DFT results

We ran DFT-PBEsol on Mo randomly substituted for Si in MoSi2 (space group #139) (Si-site fraction 5%, overall site fraction 3.2/100) and found that its calculated density is 6.52 g/cm3 and its volume dilatation referred to a perfect lattice of as many sites (uncertain by no less than 0.5 percentage points) is 1.4 %. We ran r²SCAN+rVV10 on polar Pca2₁ ZrO2 with cation-site Al and anion-site F fractions of 6.25% and 3.12% respectively (σ = 0, single SQS configuration, Zr30Al2O62F2) and found that its theoretical density is 5.876 g/cm3 and its effective infrared-active mode frequency is 298 cm-1. We ran r²SCAN+rVV10 on wurtzite AlN alloyed with Zn and Zr at 16.7% and 16.7% of the cation sites, respectively ((0001) film, -1% biaxial strain, one Al32Zn8Zr8N48 SQS) and found that its theoretical density is 4.292 g/cm3, its effective IR-active phonon frequency for E ⊥ c is 590 cm-1 and its effective polar phonon frequency along the c axis is 481 cm-1. When solid Ru(cod)(acac)2 (molecular crystal in the P21/c structure, primitive cell of 4 formula units) is calculated with rev-vdW-DF2, the crystal density is 1.563 g/cm3 and the lattice parameter along the unique axis is 15.951 Å.